Simulation summary

amorphous InGaO_x (In/Ga = 2/1), O atom (bonded to 2 In and 1 Ga; 2.99 Å from the defect) at interstitial H (charge -1; as a hydroxyl; nearest metals In at 2.8 Å, In at 2.8 Å, In at 3.0 Å, In at 3.0 Å and In at 3.2 Å); HSE06 on r2SCAN geometries (remark: such values missed their lab check; a learned potential made the glass; metals trap two of the electrons, and in HSE06 such forms are almost never as stable as charge +1; includes a lasting rearrangement of the glass); quadrupole coupling C_Q of ¹⁷O 6.30 MHz
amorphous In-Ga-Zn oxide (In:Ga:Zn = 3:1:2), O atom (bonded to 2 In and 2 Zn; 2.87 Å from the defect) at an O vacancy holding one H (charge -1; as H on metal; the missing O was bonded to 3 In; nearest metals In at 1.9 Å, In at 2.2 Å, In at 2.2 Å, Zn at 3.5 Å and Zn at 3.5 Å); DFT-r2SCAN (remark: such values missed their lab check; a learned potential made the glass; it may ionize in a larger cell; metals trap two of the electrons, and in HSE06 such forms are almost never as stable as charge +1; includes a lasting rearrangement of the glass); quadrupole coupling C_Q of ¹⁷O 1.63 MHz; field-gradient asymmetry η 0.54
HfN [Fm-3m], vacancy-mediated In diffusion, Hf sublattice, paired with V_Hf, rich limits at the elemental references or the onset of spontaneous vacancy formation, other compounds not considered; PBEsol on r2SCAN geometries (remark: the same calculation in r2SCAN missed its lab check; diffusion in real samples may be far faster); activation energy of diffusion with equilibrium vacancies (Hf-rich) 6.45 eV; activation energy of diffusion with equilibrium vacancies (N-rich) 4.55 eV
alpha-quartz SiO2 [P3221], As on Si's site next to S on O's site, in its lowest form at each charge; DFT-r2SCAN (remark: not checked against measurements); relaxation volume (charge -1, Fermi level at the valence band top) 34.2 Å³; relaxation volume (charge -1, Fermi level at the conduction band bottom) 19.3 Å³; slope of the formation energy with tensile biaxial strain in the (001) plane (charge -1, Fermi level at the valence band top) -163 meV/%; slope of the formation energy with tensile strain under uniaxial stress along [100] (charge -1, Fermi level at the valence band top, minimum over orientations) -109 meV/%; slope of the formation energy with tensile strain under uniaxial stress along [100] (charge -1, Fermi level at the valence band top, maximum over orientations) -28 meV/%